DFT results

Compound & Space group & Theory & Remark & ΔH$_{mix}$ relative to Ti$_3$WCo$_2$ (P4/mmm) and Nb$_3$WCo$_2$ (P4/mmm) [meV/atom] \\
\hline
TiNb2WCo2 & I4mm & r2SCAN+rVV10 & doubtful: it includes the strain energy of another functional's geometry & 96.93 \\